{"formula": "monoclinic HfTiO4 (hafnium titanate)", "sg": "P2/c, monoclinic", "case": "interstitial titanium", "xc": "r2SCAN with HSE06 band edges", "remark": "further charges may be stable", "(4+/3+) level relative to the valence band maximum [eV]": 3.25, "(4+/3+) level's depth below the conduction band minimum [eV]": 1.58, "(3+/2+) level relative to the valence band maximum [eV]": 3.54, "(3+/2+) level's depth below the conduction band minimum [eV]": 1.29, "(2+/1+) level relative to the valence band maximum [eV]": 3.77, "(2+/1+) level's depth below the conduction band minimum [eV]": 1.06}
{"formula": "hexagonal manganese palladium germanide MnPdGe", "sg": "P-62m, hexagonal", "case": "pair of Mn_Pd and Pd_Mn antisite defects, charge: 0", "xc": "DFT (r2SCAN)", "energy required to interchange two atoms on nearby lattice sites [eV]": 0.58}
{"formula": "cubic intermetallic HfNiIrAl", "sg": "F-43m, cubic", "case": "(110) slab, terminated by HfNiIrAl over HfNiIrAl", "xc": "DFT (r2SCAN)", "local magnetic moment of the topmost Ni atoms [μB]": 0.06}
{"formula": "orthorhombic AgPS", "sg": "Pnma, orthorhombic", "case": "selenium substitutional on sulfur, under the most favorable growth conditions for the defect", "xc": "r2SCAN with HSE06 band edges", "formation energy with the Fermi level at midgap [eV]": 0.15}
{"formula": "zinc-blende GaAs", "sg": "F-43m", "case": "Te on As's site next to Te on As's site", "xc": "hybrid DFT (HSE06)", "remark": "shallow levels aren't counted", "only stable charge state [e]": 2}
{"formula": "orthorhombic NiC6N2H4Br2", "sg": "Pmc2_1, orthorhombic", "case": "(100) slab, terminated by a half-occupied layer of Br over NiC6N2H4", "xc": "r2SCAN+rVV10", "height of occupied surface states above the valence-band maximum (VBM) [eV]": 0.34, "directionally averaged tensile surface stress [N/m]": 0.4}
{"formula": "C18H18Br2N2", "sg": "P21/c", "case": "C vacancy, site 4e at 0.19 0.09 0.39", "xc": "r2SCAN+rVV10 with HSE06 band edges", "zero-phonon line for hole capture in charge state -1 [eV]": 2.99, "relaxation energy for hole capture in charge state -1 [eV]": 1.78, "Eem (radiative h⁺ capture, initial charge -1) [eV]": 1.21, "FWHM at 300 K of the luminescence from hole capture by a centre of charge -1 [eV]": 0.73}
{"formula": "monoclinic silver magnesium gallium selenide AgMgGaSe3", "sg": "Cm, monoclinic", "case": "antisite magnesium on the gallium sublattice, under the most favorable growth conditions for the defect", "xc": "r2SCAN+rVV10 with HSE06 band edges", "remark": "further charges may be stable", "formation energy with the Fermi level at midgap [eV]": 0.15}